Compound; Space group; System; Theory; Remark; Result
SiH3Cl* dissociation into SiH2Cl* and H* on Si-terminated CoSi2(111) with 9.9 preadsorbed Cl atoms per nm²; -; supercell area of 1.12 nm²; rev-vdW-DF2; "this method missed its lab check on clean surfaces' barriers; the surface itself rearranges; the layer has a lower arrangement that the search missed; the layer rearranges into a higher form than its reference, and a lower one may exist; may include a further rebuilding of the surface; DFT didn't follow the whole path"; barrier height from the adsorbed reactant to the transition state 1.60 eV
subsurface interstitial B under the ferromagnetic Ni(100) surface; -; B areal density 1.8 nm⁻², energetically preferred site between 2.15 and 4.3 Å deep; r2SCAN+rVV10 on rescaled rev-vdW-DF2 geometries; the same calculation in rev-vdW-DF2 missed its lab check on pure metals; "E_abs(B) vs. BH3(g) − 3/2 H2(g) (exothermic if < 0) -0.60 eV; energy referenced to boron adsorbed on the surface 1.14 eV"
BN; F-43m; Sn on B's site next to a vacancy of B, in the lowest form on its migration path; PBEsol; not checked against measurements; "algebraically smallest eigenvalue of P_ij, the elastic dipole tensor, in the -2 charge state with E_F at the valence-band edge (positive if the crystal expands) 18.0 eV; middle of the three eigenvalues of the elastic dipole P, charge state q = -2, Fermi level pinned at the VBM, P > 0 for expansion 45.4 eV; highest principal component of the elastic dipole tensor, P_max (charge state -2, Fermi level at the valence band maximum, positive for expansion of the host) 56.1 eV"
Si dangling-bond defect with one Si-O and two Si-Si back bonds near the interface between the HfO2/SiO2 gate dielectric and Si(001) (model 2); -; 0.5 Å into the Si from interface 1, the upper (001) face of Si against SiO2, total charge 0, reaction: Si• + H2 → Si-H + H; LC-ωPBE; "one path at one site in one model; the same calculation in HSE06 missed its lab check"; reaction energy ΔE_r with non-interacting reactants and non-interacting products 0.78 eV
w-aluminum nitride; -; technetium-for-aluminum substitution, charge -2, spin 2, about Cs symmetry, nucleus: Al with 4 N at 1.81 to 1.92 Å, 3.27 Å from the atom with the most spin, mean of 2 alike; DD-PBE0 on HSE06 geometries; -; "²⁷Al quadrupolar coupling constant -6.95 MHz; site spin magnetisation (Voronoi-cell integration) 0.022 electrons"
14.9 HF nm⁻² on initially bare 4H-SiC(11-20); -; 1.07 nm² supercell; r2SCAN+rVV10; "a rebuilt layer, which a real surface needn't reach; from a provisional projection"; "mean ICOHP per H–C bond, added H with 1 C neighbours -8.43 eV; mean H-C bond order (ICOBI) for added H bonded to 1 C 0.89"
initially bare anatase TiO2(001) after replacing 1.6 O per nm² with S; -; 1.28 nm² supercell; r2SCAN+rVV10; the starting surface has a lower form; "valence band edge of the top half of the slab, referenced to the vacuum level -6.24 eV; LUMO level of the upper half of the slab relative to vacuum -5.16 eV"
α-cristobalite SiO2(101) surface with 4.9 single silanol groups per nm²; -; band of the symmetric C-H stretch of CH3 bonded to N (6 modes per cell) at the reacting site after the step Mg-O-H* + Hf(NMe2)4 → Mg-O-Hf(NMe2)3* + HNMe2 (earlier: MgCp2 binds at O-H and loses Cp as CpH, then H2O replaces the grafted group's Cp with OH, releasing CpH), 1.6 nm² surface cell; rev-vdW-DF2; the product may have lower forms; ⟨d⟩ of the stretching bonds 1.109 angstrom
reaction Ru(dmpd)2* → Ru(dmpd)* + dmpd* on Ru(0001) precovered with 7.5 NH per nm²; -; 1.59 nm² cell, dmpd: 2,4-dimethylpentadienyl; RPBE//rev-vdW-DF2; "the layer has a lower arrangement that the search missed; the saddle has no imaginary mode on a rigid slab; the saddle is mainly another motion than the bond's breaking; the reactant is unbound in this method, so this means little"; barrier height from the adsorbed reactant to the transition state 3.13 eV
bare hexagonal La2O3(0001); -; "I atom (in H2ISi; bonded to Si, and to La of the surface) of reacted SiH2I2 (split into H2ISi (on La and O) and I (on La)), coverage 0.83 per nm²"; r2SCAN on r2SCAN+rVV10 geometries; other products may be lower; ground-state Bader charge of I -0.60 e
monoclinic hafnium oxide; P21/c, No. 14; defect pair of a scandium-for-hafnium substitution and a lithium interstitial defect, charge +1, spin 1/2, about C1 symmetry, nucleus: Sc with 7 O at 2.04 to 2.27 Å and 1 Li at 2.43 Å, part of the defect, 2.19 Å from the atom with the most spin; DD-PBE0 on HSE06 geometries; -; site spin magnetisation (Voronoi-cell integration) -0.011 electrons
VN; P-6m2; F trapped at a vacancy of N; r2SCAN+rVV10 on rescaled r2SCAN geometries; not checked against measurements; "common logarithm of the vacancy content per matrix atom that puts half of the F in F–vacancy complexes at 100 °C -78.2; common logarithm of the vacancy content per matrix atom that puts half of the F in F–vacancy complexes at 400 °C -43.7; common logarithm of the vacancy content per matrix atom that puts half of the F in F–vacancy complexes at 800 °C -27.8"
interstitial H near the interface of SiO2 on Si(001); -; 0.4 Å into the amorphous SiO2 from interface 1, bonded to 1 O at charge +1, bonded to 1 Si at charge -1; HSE06; one site in one model; "total spin magnetization in charge state -1 0.00 μ_B; length of the shortest bond formed by the H atom, with Si, charge state -1 1.489 angstrom; IAO atomic charge of H for the defect in charge state -1 -0.17 e"
alpha-gallium nitride; -; defect pair of a germanium-for-gallium substitution and a manganese-for-gallium substitution, ground-state structure at each charge state q; r2SCAN; "the pair may not be bound; not checked against measurements"; "(2+/+) double donor level above the valence band 0.41 eV; ∂(ε(+2/+1) − E_VBM)/∂P 4 meV/GPa; d[E_C − ε(+2/+1)]/dP 32 meV/GPa"
otherwise clean Ge(001)-2×1; -; "reaction BCl* → B* + Cl* (decomposition of an adsorbed fragment; the group's Cl moves to a surface Ge atom that is two bonds from its site) bridging the two atoms of one dimer (Ge and Ge), 2.56 nm² cell"; r2SCAN+rVV10; -; "transition-state interatomic distance of the Cl–Ge bond made in the reaction 2.40 angstrom; d(B–Cl) at the TS (bond cleaved) 2.48 angstrom; ν_i(TS), lower bound 226 cm⁻¹"
an adlayer of atomic H on Ir(100); -; 1.19 nm² cell; RPBE//rev-vdW-DF2; -; "average formation energy per adsorbate with respect to H2 gas, 15.9 adsorbates/nm² -0.49 eV; average formation energy per adsorbate with respect to H2 gas, 21.0 adsorbates/nm² -0.41 eV; average formation energy per adsorbate with respect to H2 gas, 23.5 adsorbates/nm² -0.37 eV"
amorphous In-Zn oxide (In:Zn = 1:3); -; "nearest metal to an H on metal at an O vacancy holding one H (charge -1; with two electrons trapped on metals)"; r2SCAN ΔSCF; "not checked against measurements; a learned potential made the glass; most sites may ionize in a larger cell; some sites aren't minima in HSE06; some sites include a lasting rearrangement of the glass; most sites are probably less stable than at charge +1"; 1σ width of the Zn 2p core-level shift (CLS) distribution for the 23 sites where that species is Zn 0.22 eV
B substituting for Si at the Σ5 (310)[001] symmetric tilt grain boundary in diamond-cubic Si; -; charge -1, one solute atom per 0.94 nm²; HSE06; "not checked against measurements; no finite-size charge correction"; segregation energy at the preferred site with respect to the substitutional position in bulk Si (negative = exothermic) -0.20 eV
Nb2O5 glass; -; reaction Nb-O + HCl → Nb-Cl + H-O of one molecule with one Nb-O bond, attack on Nb bonded to 5 O, cleaving one 1.87 Å bond to O that bridges 2 Nb at 111°, site chosen for low product energy; rev-vdW-DF2 on r2SCAN+rVV10 geometries; "the same calculation in r2SCAN+rVV10 missed its lab check on reaction energies; a learned potential made the glass; other bonds change too; the search is unsure in glasses with a metal; the molecule splits at another bond first; the attacked bond doesn't fully break"; energy change on reaction, starting from the free gas and the gas-free glass (negative when favoured) -0.79 eV
gaseous V(SiH3)3; -; name: tris(silyl)vanadium; binary-encounter-Bethe (BEB) theory on G0W0 levels//ωB97X-D3(BJ); not checked against measurements; "total ionization cross section at an incident electron energy of 8 eV 0.129 Å²; total ionization cross section at an incident electron energy of 10 eV 1.09 Å²; total ionization cross section at an incident electron energy of 12 eV 2.48 Å²; total ionization cross section at an incident electron energy of 15 eV 5.72 Å²; total ionization cross section at an incident electron energy of 20 eV 10.8 Å²; total ionization cross section at an incident electron energy of 30 eV 16.8 Å²"
calcium ad-atom on a single freestanding sheet of 2H-phase WSe2; -; -; rev-vdW-DF2; -; equilibrium charge state at midgap 1 e
amorphous oxide of In and Zn in the atomic ratio 1:2; -; "Zn atom (bonded to 4 O; 2.45 Å from the defect) at interstitial H (charge -1; as a hydroxyl; nearest metals In at 2.4 Å, Zn at 2.5 Å, Zn at 2.5 Å, In at 2.6 Å and Zn at 3.4 Å)"; HSE06 on r2SCAN geometries; "such values missed their lab check; a learned potential made the glass; it may ionize in a larger cell; metals trap two of the electrons, and in HSE06 such forms are almost never as stable as charge +1"; QCC C_Q for Zn-67 -16.8 MHz
WCl6 adsorbate on a tetragonal WSi2(112) slab with Si termination and a pre-existing Cl adlayer of 6.4 atoms nm⁻²; -; supercell area of 1.24 nm²; rev-vdW-DF2; "the surface itself rearranges; it may split as it lands; a ligand has nearly left the adsorbed molecule; the layer has a lower arrangement that the search missed; may include a further rebuilding of the surface"; "Bader charge on the adsorbate (net) -0.58 e; work-function difference between the surface with and without the adsorbate 0.12 eV; harmonic ν_max of the adsorbate 396 cm⁻¹"
bixbyite indium oxide; Ia-3, No. 206; boron-for-indium substitution, In site of C2 symmetry, charge state +3, 1 unpaired electrons, B displaced off the site, carrier scattering excluded, 1×10^20 cm^-3 defects; HSE06 (partly with r2SCAN force constants) + T-matrix and Boltzmann transport; "the same calculation in r2SCAN missed its lab check on dopants that give free carriers; the defect's scattering is probably a little low; leaves out scattering by the defect's spin or reorientation"; κ_lat at room temperature with the defect modeled as a pure force-constant perturbation 9.12 W/m·K